Simulation summary

## monoclinic NaSbTe₂ (C2/c)
MACE-MPA-0 (machine-learned potential) results
lowest optical phonon frequency at Γ (imaginary shown as negative): 27.61 cm-1

## orthorhombic SnHgCu₂SeTe₃ (Ama2)
PET-OMat-S (machine-learned potential) results
lowest optical phonon frequency at Γ (imaginary shown as negative): 26.44 cm-1